Formula & Symmetry & Case & Theory & Result \\
\hline
BiCl5 & #194 & - & HSE06+D3 & density 3.149 g/cm³; mean distance to the nearest neighbour 2.412 Å; lattice constant a 7.628 Å; lattice constant c 8.083 Å; mean distance from the Bi site to its 5 nearest neighbours 2.416 Å \\
Rb3CrH6 & #225 & - & DFT (PBEsol) & electron effective mass 0.67 m_e \\
Ra2LaOsO6 & Fm-3m & +3% biaxial strain in the (001) plane & DFT (PBEsol) & density of states within about 0.2 eV of the Fermi level 0.213 states/eV per atom; spin polarisation near the Fermi level 47.48 %; largest spin moment on one atom 1.918 μB; energy relative to the unstrained cell 23.36 meV/atom; mean in-plane stress, positive in tension 7.596 GPa \\
Ta2NiSi3 & Fmmm & - & DFT (r2SCAN) & density 9.870 g/cm³; mean distance to the nearest neighbour 2.329 Å; lattice constant a 6.682 Å; lattice constant b 7.777 Å; lattice constant c 13.08 Å; mean distance from the Ta site to its 12 nearest neighbours 2.775 Å \\